Simulation summary

gaseous SeF5, name: selenium pentafluoride; binary-encounter-Bethe (BEB) theory on G0W0 levels//ωB97X-D3(BJ) (remark: this method missed its lab check); peak value of the total electron ionisation cross-section Q_ion 8.85 Å²
gaseous GeH2MeCl, name: chloro(methyl)germane; binary-encounter-Bethe (BEB) theory on G0W0 levels//ωB97X-D3(BJ) (remark: this method missed its lab check); peak value of the total electron ionisation cross-section Q_ion 10.9 Å²
gaseous Ga(OMe)3, name: trimethoxogallium; binary-encounter-Bethe (BEB) theory on G0W0 levels//ωB97X-D3(BJ) (remark: this method missed its lab check); peak value of the total electron ionisation cross-section Q_ion 17.2 Å²
gaseous SiEtCl, name: chloro(ethyl)silicon; binary-encounter-Bethe (BEB) theory on G0W0 levels//ωB97X-D3(BJ) (remark: this method missed its lab check); peak value of the total electron ionisation cross-section Q_ion 13.2 Å²
gaseous CoCp(py), name: (cyclopentadienyl)(pyridine)cobalt; binary-encounter-Bethe (BEB) theory on G0W0 levels//ωB97X-D3(BJ) (remark: not checked against measurements); peak value of the total electron ionisation cross-section Q_ion 31.9 Å²; E(σ_max) for electron-impact ionization 78 eV
gaseous SiH2(OH)2, name: dihydroxysilane; binary-encounter-Bethe (BEB) theory on G0W0 levels//ωB97X-D3(BJ) (remark: this method missed its lab check); peak value of the total electron ionisation cross-section Q_ion 7.46 Å²
gaseous SeOF2, name: difluorooxoselenium; binary-encounter-Bethe (BEB) theory on Hartree-Fock orbitals with an ωB97M-V threshold (remark: this method missed its lab check); peak value of the total electron ionisation cross-section Q_ion 5.97 Å²
gaseous ScCl3(PH3), name: trichloro(phosphine)scandium; binary-encounter-Bethe (BEB) theory on G0W0 levels//ωB97X-D3(BJ) (remark: not checked against measurements); peak value of the total electron ionisation cross-section Q_ion 18.7 Å²; E(σ_max) for electron-impact ionization 66 eV
gaseous InH3, name: indium trihydride; binary-encounter-Bethe (BEB) theory on G0W0 levels//ωB97X-D3(BJ) (remark: this method missed its lab check); peak value of the total electron ionisation cross-section Q_ion 5.78 Å²
gaseous As(NH2)(OtBu)2, name: aminobis(tert-butoxy)arsine; binary-encounter-Bethe (BEB) theory on Hartree-Fock orbitals with an ωB97M-V threshold (remark: this method missed its lab check); peak value of the total electron ionisation cross-section Q_ion 29.2 Å²
gaseous GeCl4(PMe3), name: tetrachloro(trimethylphosphine)germanium; binary-encounter-Bethe (BEB) theory on G0W0 levels//ωB97X-D3(BJ) (remark: this method missed its lab check); peak value of the total electron ionisation cross-section Q_ion 30.5 Å²
gaseous ZnMe2(OMe2), name: (dimethyl ether)dimethylzinc; binary-encounter-Bethe (BEB) theory on Hartree-Fock orbitals with an ωB97M-V threshold (remark: this method missed its lab check); peak value of the total electron ionisation cross-section Q_ion 16.2 Å²
gaseous TaCl4(NMe2), name: tetrachloro(dimethylamido)tantalum; binary-encounter-Bethe (BEB) theory on G0W0 levels//ωB97X-D3(BJ) (remark: not checked against measurements); peak value of the total electron ionisation cross-section Q_ion 26.5 Å²; E(σ_max) for electron-impact ionization 70 eV
gaseous MoO(acac), name: (acetylacetonato)oxomolybdenum; binary-encounter-Bethe (BEB) theory on G0W0 levels//ωB97X-D3(BJ) (remark: not checked against measurements; a ground state's spin is unsure); peak value of the total electron ionisation cross-section Q_ion 23.5 Å²; E(σ_max) for electron-impact ionization 78 eV
gaseous BMeF2, name: difluoro(methyl)borane; binary-encounter-Bethe (BEB) theory on G0W0 levels//ωB97X-D3(BJ) (remark: this method missed its lab check); peak value of the total electron ionisation cross-section Q_ion 6.62 Å²
gaseous Ir(CO)(NO), name: carbonyl(nitrosyl)iridium; binary-encounter-Bethe (BEB) theory on G0W0 levels//ωB97X-D3(BJ) (remark: not checked against measurements); peak value of the total electron ionisation cross-section Q_ion 13.2 Å²; E(σ_max) for electron-impact ionization 81 eV
gaseous GaBr3(SMe2), name: tribromo(dimethyl sulfide)gallium; binary-encounter-Bethe (BEB) theory on G0W0 levels//ωB97X-D3(BJ) (remark: this method missed its lab check); peak value of the total electron ionisation cross-section Q_ion 25.4 Å²
gaseous InMeI2, name: diiodo(methyl)indium; binary-encounter-Bethe (BEB) theory on G0W0 levels//ωB97X-D3(BJ) (remark: this method missed its lab check); peak value of the total electron ionisation cross-section Q_ion 18.5 Å²
gaseous GeCpMe3, name: (cyclopentadienyl)trimethylgermane; binary-encounter-Bethe (BEB) theory on G0W0 levels//ωB97X-D3(BJ) (remark: this method missed its lab check); peak value of the total electron ionisation cross-section Q_ion 26.0 Å²
gaseous InMe(SiH3), name: methyl(silyl)indium; binary-encounter-Bethe (BEB) theory on Hartree-Fock orbitals with an ωB97M-V threshold (remark: this method missed its lab check); peak value of the total electron ionisation cross-section Q_ion 12.1 Å²
gaseous CH2Cl2, name: dichloromethane; binary-encounter-Bethe (BEB) theory on G0W0 levels//ωB97X-D3(BJ) (remark: this method missed its lab check); peak value of the total electron ionisation cross-section Q_ion 9.50 Å²
gaseous HfH3Cl, name: chlorotrihydridohafnium; binary-encounter-Bethe (BEB) theory on G0W0 levels//ωB97X-D3(BJ) (remark: not checked against measurements); peak value of the total electron ionisation cross-section Q_ion 9.38 Å²; E(σ_max) for electron-impact ionization 64 eV
gaseous SnH(OH)3, name: hydridotrihydroxotin; binary-encounter-Bethe (BEB) theory on G0W0 levels//ωB97X-D3(BJ) (remark: this method missed its lab check); peak value of the total electron ionisation cross-section Q_ion 9.87 Å²
gaseous FeBr2(CO), name: dibromo(carbonyl)iron; binary-encounter-Bethe (BEB) theory on G0W0 levels//ωB97X-D3(BJ) (remark: not checked against measurements); peak value of the total electron ionisation cross-section Q_ion 14.5 Å²; E(σ_max) for electron-impact ionization 74 eV